First-principles data

[DFT (LDA)] CoCrS2Br2 (Pmm2) (remark: doubtful: it includes the strain energy of another functional's geometry): E_form = -0.68 eV atom⁻¹
[SCAN] BN (P-6m2), free-standing 2D crystal, 1 layer (remark: doubtful: it includes the strain energy of another functional's geometry): E_form = -1.43 eV atom⁻¹
[SevenNet-l3i5 (machine-learned potential)] InAlGa2O6 (R3): E_form = -2.02 eV atom⁻¹
[PBE+D3] Al2B2N3P (Cm) (remark: doubtful: it includes the strain energy of another functional's geometry): E_form = -0.67 eV atom⁻¹
[PET-MAD-S 1.6 (machine-learned potential)] Bi6Te6Se2S, free-standing 2D crystal: E_form = -0.33 eV atom⁻¹
[MACE-MPA-0 (machine-learned potential)] AuAlO2 (R-3m): E_form = -2.00 eV atom⁻¹
[DFT-r2SCAN] TiTa2NbCo8 (P3m1) (remark: doubtful: it includes the strain energy of another functional's geometry): E_form = -0.10 eV atom⁻¹
[DFT-PBEsol] Pt3CoSi4 (P2_1/m): E_form = -0.73 eV atom⁻¹